Compound  Space group  Case  Method  Remark  Result
CHCHCHCCH(ads) on Ru(10-11)  -  -  rev-vdW-DF2  this method missed its lab check  formation energy relative to CH4(g) and H2(g) 3.49 eV
loss of one I atom from adsorbed SiI3 to the Mo(321) surface, leaving SiI2* and I*  -  -  harmonic transition-state theory on r2SCAN+rVV10//rev-vdW-DF2  the same calculation in rev-vdW-DF2 missed its lab check on barriers; a reactant or product has no intact minimum; further bonds break past the saddle  log10 of the forward rate coefficient in s⁻¹ at 200 °C 12.1; log10 of the forward rate coefficient in s⁻¹ at 300 °C 12.1; log10 of the forward rate coefficient in s⁻¹ at 400 °C 12.1
single gas-phase pair of neutral Sr and W atoms  -  lowest electronic state found, head-on collision, by centre-of-mass energy  scalar-relativistic PBE0  not checked against measurements  closest-approach distance at 300 eV 0.940 Å; closest-approach distance at 1000 eV 0.695 Å; closest-approach distance at 3000 eV 0.513 Å
amorphous form of InGaZnO4  -  O atom (bonded to 1 In and 2 Ga; 1.86 Å from the defect) at interstitial H (charge +1; as a hydroxyl; nearest metals Ga at 2.4 Å, Ga at 2.6 Å, In at 2.7 Å, In at 2.8 Å and In at 2.8 Å)  LAK on r2SCAN geometries  such values missed their lab check; a learned potential made the glass  ¹⁷O QCC (C_Q) 4.58 MHz
gas-phase dissociation MeCN → CMe + N  -  parent molecule: acetonitrile  B2GP-PLYP-D3(BJ)//ωB97X-D3(BJ)  not checked against measurements  bond dissociation energy D_0 9.23 eV
monoclinic zirconium(IV) oxide  P21/c  Sb-on-Zr substitution (Sb_Zr), charge -1, atom: O with 2 Zr at 2.08 to 2.11 Å and 1 Sb at 2.09 Å, 2.1 Å from the defect  r²SCAN  -  net Bader charge on O in the ground state -1.32 e; Δq_Bader(O) relative to the pristine bulk -0.02 e
Si(100)-(2×1), with one H on each dimer atom  -  Hf atom (in Br3Hf; bonded to 3 Br, and to Si of the surface) of the adsorbed product of the step Si-H* + HfBr4 → Si-HfBr3* + HBr, coverage 0.85 per nm²  PBEsol ΔSCF on r2SCAN+rVV10 geometries  not checked against measurements; the product may have lower forms; less sure, as electrons probably drifted into a level that the hole pulls down; less sure for a transition metal in a compound  Hf 4f7/2 core-level shift with respect to Hf bound to 4 Br atoms in gaseous HfBr4 -2.28 eV
gas-phase reaction S(OEt)2 → SH(OEt) + MeCHO  -  -  PBE0-D3(BJ)  not checked against measurements  298 K reaction enthalpy 22.5 kJ/mol; ΔS of reaction at T = 298 K and p = 1 bar 184 J/(mol K)
gaseous SiHI2CH2CH3  -  -  ωB97X-D3(BJ)  -  total dipole moment 1.95 D
monoclinic HfO2  P21/c  Ti on Hf's site next to interstitial F, in its lowest form at each charge  DD-r2SCAN  the supercell may bias an open shell's anisotropy; not checked against measurements  lowest principal value of the elastic dipole tensor for q = -2, EF = E_VBM (positive = expansive) -1.8 eV; middle of the three eigenvalues of the elastic dipole P, charge state q = -2, Fermi level pinned at the VBM, P > 0 for expansion 3.0 eV; largest principal value of the elastic dipole tensor in charge state -2 with the Fermi level at the VBM (positive for lattice expansion) 6.7 eV
5-layer stack of WSe2 in AbA BcB CbC BcB CbC stacking  -  sites lettered from the bottom, anions in capitals  LDA  not checked against measurements; the LDA lacks long-range dispersion  interlayer binding energy per interface 13.18 meV/Å^2
gas-phase reaction GeH2(NMe2)2 → GeH(NMe2)2 + H  -  -  PBE0-D3(BJ)  -  R(Ge-H_LG) in the reactant, LG = leaving group 1.539 Å; overall Wiberg-Mayer bond order between the leaving ligand and the rest of the complex 0.89; relaxed force constant of the breaking bond 253 N/m; QTAIM charge of the leaving ligand in the reactant -0.37 e; non-ZPE-corrected dissociation energy to fragments in their unrelaxed geometries 346 kJ/mol
the reaction CH3NH* → CH3N* + H* on Si-terminated IrSi(011) (axes b < a < c)  -  -  RPBE//rev-vdW-DF2  not checked against measurements  reaction energy for separately adsorbed reactants and products 1.29 eV
the gas-phase dissociative electron attachment e⁻ + PCl2(SH) → PCl2 + SH⁻  -  -  ωB97M-V//ωB97X-D3(BJ)  not checked against measurements  Eth (thermochemical, 0 K) 0.40 eV
amorphous phase of In-Ga-Zn-O with 2:1:1 cation stoichiometry  -  O atom (bonded to 2 In and 1 Ga; 3.15 Å from the defect) at interstitial H (charge +1; as a hydroxyl; nearest metals Zn at 2.5 Å, In at 2.6 Å, In at 2.7 Å, In at 2.9 Å and In at 3.2 Å)  r²SCAN  not checked against measurements; a learned potential made the glass; without the cell's charged background, about 0.2 eV higher per unit of positive charge; with the core hole its sign may differ  initial-state oxygen 1s core-electron binding energy minus its mean value in the film without defects 0.00 eV; initial-state O 1s core-level shift (CLS) from the same atom's binding energy in the pristine structure 0.05 eV
amorphous Al2O3 surface bearing 7.2 OH groups per nm²  -  reaction OH* + triazole → C2H2N3* + H2O (triazole = 1,2,4-triazole), 1.11 nm² cell  r2SCAN+rVV10  this method missed its lab check on barriers; a lower path may exist; includes a surface proton's move; one patch of a glass that a learned potential made; other bonds change too; the slab has a lower form  activation barrier from the adsorbed state 1.05 eV
oxidation by aqueous H2SO5 of the Si–Si bond in silicon modeled as a Si(SiH3)2(OH)–SiH3 cluster  -  3 further explicit waters, etchant at 1 mol/L, its parts already together, an alternative to the lowest path found, one-step oxidation  r2SCAN-D4/SMD//B3LYP-D4  this method missed its lab check  activation free energy at 25 °C (largest rise from the reactants or any earlier minimum) 63.2 kJ/mol
orthorhombic La4C2Br5  Immm  r2SCAN structure, axes a < b < c  HSE06  without dispersion, so weakly bound layers or chains may lie too far apart  G/A (ballistic) across (111) 0.172 ×10¹⁵ S/m²
NH2 on S's site in free-standing monolayer 2H-MoS2  -  -  rev-vdW-DF2  a lower bound, as the guest's own compounds aren't counted; not checked against measurements  E_f (q = 0), Mo-rich, μ_N from N2 gas and μ_H from H2 gas 0.14 eV; E_f (q = 0), S-rich, μ_N from N2 gas and μ_H from H2 gas 1.47 eV
reaction cyclo[CH2CH2CH2CH2CH2]* → cyclo[CH2CH2CH2CH2CH]* + H* on Mo/N-terminated β-Mo2N(001)  -  -  rev-vdW-DF2  not checked against measurements  reaction energy for separately adsorbed reactants and products -0.21 eV
appearance of Cl⁺ from gaseous ZrCl3Br under electron impact (co-products: ZrCl2Br + 2 e⁻)  -  -  B2GP-PLYP-D3(BJ)//ωB97X-D3(BJ)  not checked against measurements  Eth (thermochemical, 0 K) 17.82 eV
asymmetric 46.4° grain boundary (12 -11 5)/(16 -3 -5) (Σ29) in fcc Al  -  -  PBEsol  not checked against measurements; a lower structure may exist; sensitive to the k-points  γGB 0.53 J m-2
cubic carbon  Fd-3m  vacancy (V_C), net spin 3 μB at charge -1 and 2 μB at charge -2  DD-r2SCAN  such barriers missed their lab check, and real ones can be far lower  activation barrier for capture of an electron at charge -1, Marcus model 0.59 eV
ligand-exchange pathway from HfF4 + Si2H6 to HfHF3 + SiH3SiH2F in the gas phase  -  -  transition-state theory with Eckart tunneling on CCSD(T)//ωB97X-D3(BJ)  not checked against measurements; its basis overbinds saddles with such heavy atoms, so the barrier is probably too low  log10 k at 100 °C (high-pressure limit, k in cm³ molecule⁻¹ s⁻¹) -27.0; log10 k at 200 °C (high-pressure limit, k in cm³ molecule⁻¹ s⁻¹) -24.3; log10 k at 300 °C (high-pressure limit, k in cm³ molecule⁻¹ s⁻¹) -22.5; log10 k at 400 °C (high-pressure limit, k in cm³ molecule⁻¹ s⁻¹) -21.2
4-atom Sn cluster on the bare TiN(100) surface  -  unreacted with the surface  r2SCAN+rVV10  this method missed its lab check  energy of the heaped or upright form less the flat-lying form 0.83 eV
4H-SiC(0001), with one OH on each top Si atom  -  ordered monolayer of the silanetriol C12H28O3Si (O-H* + R-Si(OH)3 → O-Si(OH)2R* + H2O, R = dodecyl), 4.07 molecules per nm², 1 per cell  BEEF-vdW on rev-vdW-DF2 geometries  this kind of calculation missed its lab check; on the hexagonally stacked one of this polytype's two terraces; such changes were mostly too negative; the silanes aren't cross-linked  ΔΦ (vacuum level shift, no band bending) 0.38 eV
aluminum-doped Hf0.5Zr0.5O2 in the polar Pca2_1 phase, Al on 6.25% of cation sites with compensating V_O on 1.56% of O sites  -  (001) film at -2% biaxial strain, one quasi-random Hf15Zr15Al2O63 cell, uniform polarization reversal with oxygen crossing the cation planes, through Pbcm  r2SCAN+rVV10  -  mean anion displacement between the two polarization states, relative to the cations 0.737 Å; average effective charge carried by an anion during switching -1.97 e
tetragonal barium metatitanate  P4mm  P-on-O substitution (P_O), on the 1b site with 2 Ti neighbours at a mean 2.05 Å, in the growth that favours it most, with chemical potentials relative to the elements of -0.37 eV for P and -4.17 eV for O  r2SCAN with HSE06 band edges  the perfect host is probably unstable at 0 K; an unsure finite-size correction; not checked against measurements  defect formation energy at the valence band maximum (q = +5) -8.70 eV
elementary step CHCHC(CHC)CHCH* + O* → CHCHC(CHC)CHC* + OH* on Ni(111)  -  -  rev-vdW-DF2  not checked against measurements  reaction energy for separately adsorbed reactants and products 0.18 eV
amorphous Ga2O3  -  Ga atom (bonded to 4 O; to 5 O without the defect; 3.93 Å from the defect) at an O vacancy (charge 0; the missing O was bonded to 3 Ga; nearest metals Ga at 1.6 Å, Ga at 1.6 Å, Ga at 1.9 Å, Ga at 3.4 Å and Ga at 3.5 Å)  LAK on r2SCAN geometries  such values missed their lab check; a learned potential made the glass  C_Q(⁷¹Ga) -6.9 MHz
the gas-phase dissociation Ta(NtBu)H → TaH + NtBu  -  -  r2SCAN-D4//ωB97X-D3(BJ)  not checked against measurements; a ground state's spin is unsure; lacks the spin-orbit correction  bond dissociation energy D_0 6.19 eV
cleavage of the Si–N bond of the silicon nitride cluster model SiF3-NH2 by H3PO4 in aqueous solution  -  3 further explicit waters, etchant at 1 mol/L, an alternative to the lowest path found, associative path  LC-ωPBE-D3(BJ)/SMD//B3LYP-D4  this method missed its lab check; rough, as a constrained structure stands in for a saddle; ωB97M-V's Si-N barriers are far below those from measured etch rates  activation free energy at 25 °C (largest rise from the reactants or any earlier minimum) 89.1 kJ/mol